First-principles data

Q: What does r2SCAN with HSE06 band edges give for the point defect Si_Ga in zinc-blende GaN (F4̄3m) (in the growth that favours it most)?
A: The formation energy at the VBM for charge state +1 is -2.04 eV and the formation energy at the VBM for charge state 0 is 0.93 eV.

Task: estimate the r2SCAN with HSE06 band edges result for Sr vacancy in SrMgP3O2N5 (P21/c) (in the growth that favours it most).
Answer: E_form (E_F at midgap) 1.58 eV

Q: What does DFT-HSE06 give for the Va_Al-N_O complex in alpha-Al₂O₃ (remark: N_O–v_Al(+2) can rearrange into a lower defect; N_O–v_Al can rearrange into a lower defect)?
A: The transition level (4+/2+) above E_v is 1.15 eV and the transition level (4+/2+) below E_c is 6.96 eV.

Task: estimate the PBE0 result for Zn on In's site next to Zr on In's site in bixbyite In2O3 (Ia-3) (remark: the host may rearrange around Zn_In(+1)).
Answer: complex binding energy for (Zn_In-Zr_In)²⁺ formed from Zn_In⁺ + Zr_In⁺ (positive means attraction) -0.25 eV

Q: What does r2SCAN+rVV10 with HSE06 band edges give for Cd vacancy in AgCdInS3 (Cm) (in the growth that favours it most)?
A: The E_form (E_F at midgap) is 1.64 eV.

Q: What does r2SCAN with HSE06 band edges give for the point defect Va_Mg in rhombohedral MgCN₂ (R3̄m) (in the growth that favours it most) (remark: further charges may be stable)?
A: The E_form (E_F at midgap) is 3.29 eV.

Q: What does DFT-HSE06 give for a (001) slab of triclinic Ge₄SeS₃ (P1̄) (terminated by 2 Ge, with 2 S beneath, from the bulk band edges)?
A: The E_vac − E_CBM is 3.43 eV.

Q: What does r2SCAN with HSE06 band edges give for N on O's site in MgSeO4 (Pnma) (site 4c at 0.12 0.25 0.79)?
A: The acceptor level (0/-) above E_v is 2.71 eV and the acceptor level (0/-) below E_c is 2.91 eV.

Task: estimate the DFT-r2SCAN result for a (112) slab of tetragonal Zr₃TiO₈ (I4̄2m) (O-terminated, with O and 2 O beneath, from the bulk band edges).
Answer: ionization potential (IP) 7.23 eV

Q: What does r2SCAN with HSE06 band edges give for interstitial H in Ba2ZnMoO6 (Fm-3m) (remark: further charges may be stable)?
A: The zero-phonon line energy E_ZPL for capture of a hole by the defect with charge 0 is 2.97 eV, the reorganization energy for hole capture by the q = 0 defect is 0.82 eV, the mean phonon energy E_ph for capture of a hole by the 0 charge state is 73 meV, the S (Huang–Rhys, lower bound) for h⁺ capture at q = 0 is 11.1, the classical nonradiative hole-trapping barrier (defect charge 0 before capture) is 1.42 eV and the vertical emission energy for radiative hole capture by the 0 state is 2.15 eV.

Q: What does DFT-r2SCAN give for a (011̄1) slab of trigonal Ba₅Nb₄O₁₅ (P3̄m1) (O-terminated, with Ba beneath, from the bulk band edges)?
A: The E_vac − E_CBM is 0.61 eV.

Task: estimate the DFT-HSE06 result for a randomly substituted solid solution of Y₁.₅In₄.₅WO₁₂ (R3̄).
Answer: calculated bandgap 3.99 eV